Simulation summary

C₆H₈CdClO₃P [C2/c, no. 15]
functional: r2SCAN+rVV10
bulk modulus: 25 GPa

Ho₃AlC [Pm-3m, no. 221]
functional: DFT (r2SCAN)
bulk modulus: 87 GPa

Fe₃Ni₁₃ [P-6m2, no. 187]
functional: DFT (r2SCAN)
bulk modulus: 211 GPa

Mg2MnAl3S8 [R-3m]
functional: DFT (r2SCAN)
bulk modulus: 84 GPa

Mg₃In₁₂Sn [P4/mmm, no. 123]
functional: DFT (r2SCAN)
bulk modulus: 45 GPa

MnFe2SnC [C2/m]
functional: DFT (r2SCAN)
bulk modulus: 130 GPa

Sc₅NiRu₄ [P4/mmm, no. 123]
functional: DFT (r2SCAN)
bulk modulus: 143 GPa

Hf3Fe2Zn3 [P-62m]
functional: DFT (r2SCAN)
bulk modulus: 118 GPa

C5H4MgN2O5 [P21]
functional: r2SCAN+rVV10
bulk modulus: 39 GPa

Ba2SnGeSe5 [Cmc21]
functional: r2SCAN+rVV10
bulk modulus: 37 GPa

ZrPd₉Ag₂ [P4/mmm, no. 123]
functional: DFT (r2SCAN)
bulk modulus: 164 GPa

La2Cu4AuGe3 [P-4m2]
functional: DFT (r2SCAN)
bulk modulus: 103 GPa